When AlInGa2N2As2 (Pm) is calculated with optB88-vdW (remark: doubtful: it includes the strain energy of another functional's geometry), the energy of mixing ΔE_mix (reference states: InGaNAs and AlGaNAs, both in space group Pmc21) is 27.97 meV atom⁻¹.